Calculated properties

PBE predicts that In substituting for Sn (site 1 of 2) in AuSn2 (Pbca) (1 in 16) has a DOS near E_F (about ±0.4 eV) of 0.405 states/eV per atom.